DFT results

unsupported 6-cation-layer HfO<sub>2</sub> (001) slab cleaved from the tetragonal P42/nmc phase, indexed with a = 3.6 Å, b = 3.6 Å, c = 5.2 Å, coverage of 4 H<sub>2</sub>O per 25 Å² on each surface / r²SCAN+rVV10 (remark: not checked against measurements; the film left that phase as it relaxed, and what it became depends on the search; some molecules are loosely bound and turn easily; sensitive to the arrangement of H) / relaxation of the metal-layer spacing d_1,2 compared with the bulk crystal (first layer on the side with the higher vacuum energy level): 1.3 % / relaxation of the metal-layer spacing d_2,3 compared with the bulk crystal (first layer on the side with the higher vacuum energy level): 1.1 % / relaxation of the metal-layer spacing d_3,4 compared with the bulk crystal (first layer on the side with the higher vacuum energy level): 1.1 % / relaxation of the metal-layer spacing d_4,5 compared with the bulk crystal (first layer on the side with the higher vacuum energy level): 1.0 % / relaxation of the metal-layer spacing d_5,6 compared with the bulk crystal (first layer on the side with the higher vacuum energy level): 1.1 %
unsupported (011) nanosheet comprising 8 cationic layers of orthorhombic Pbcn-ZrO<sub>2</sub>, indexed with a = 5.0 Å, b = 5.6 Å, c = 5.2 Å, no adsorbates / r²SCAN+rVV10 (remark: this method missed its lab check; the Pbcn crystal isn't quite a minimum; the film left that phase as it relaxed, and what it became depends on the search) / relative change in interlayer spacing from the bulk value for cation layers 1 and 2 (layer 1 at the surface, mean of the two faces): -22.6 % / relative change in interlayer spacing from the bulk value for cation layers 2 and 3 (layer 1 at the surface, mean of the two faces): 2.5 % / relative change in interlayer spacing from the bulk value for cation layers 3 and 4 (layer 1 at the surface, mean of the two faces): -4.6 % / relative change in interlayer spacing from the bulk value for cation layers 4 and 5 (layer 1 at the surface, mean of the two faces): -9.2 %
a free-standing (001) film of 6 cation layers cut from monoclinic (P21/c) Hf0.5Zr0.5O2, Hf and Zr in alternate planes, with 1 NH3 taken up on each face per 27 Å² cell / r²SCAN+rVV10 (remark: not checked against measurements; sensitive to the arrangement of H) / relaxation of the metal-layer spacing d_1,2 compared with the bulk crystal (first layer on the side with the higher vacuum energy level): 0.5 % / relaxation of the metal-layer spacing d_2,3 compared with the bulk crystal (first layer on the side with the higher vacuum energy level): 0.3 % / relaxation of the metal-layer spacing d_3,4 compared with the bulk crystal (first layer on the side with the higher vacuum energy level): 0.4 % / relaxation of the metal-layer spacing d_4,5 compared with the bulk crystal (first layer on the side with the higher vacuum energy level): 0.3 % / relaxation of the metal-layer spacing d_5,6 compared with the bulk crystal (first layer on the side with the higher vacuum energy level): 0.4 %